Sr₅Ca₂ [C2/c] / DFT-r2SCAN / 46 component of the elastic stiffness tensor in Voigt notation 1.4 GPa
La₃Ni₂Ga₃ [C2/m] / DFT-r2SCAN / 46 component of the elastic stiffness tensor in Voigt notation -3.5 GPa